According to DFT (PBEsol), WMnSb₂ (P-3m1) (remark: doubtful: it relaxed to a cell whose proportions differ from the given one's by over 8%) has a magnetic moment of 0.00 μB/atom.
At the LAK level, Ni₂PtFe (Pmm2) shows a magnetic moment of 1.33 μB/atom.
According to DFT (PBE), SmNaS₂ (P4/mmm) has a magnetic moment of 1.25 μB/atom.
According to SCAN, Co₂Ge (dicobalt germanide) (Pnma) (biaxially strained by +2% in the (010) plane) has a magnetic moment of 0.54 μB/atom.
At the SCAN level, NiPtCo₂ (C2/m) (biaxially strained by +1.2% in the (001) plane) shows a magnetic moment of 1.22 μB/atom.
According to r2SCAN meta-GGA, layered perovskite distrontium ruthenate has a magnetic moment of 0.29 μB/atom.
At the DFT (PBE) level, NiPtPdMn (Pmmm) (P = 4 GPa) shows a magnetic moment of 1.20 μB/atom.
According to DFT-LDA, FePt2Ni (P4/mmm) (+2.25% shear strain between [100] and [001]) has a magnetic moment of 1.14 μB/atom.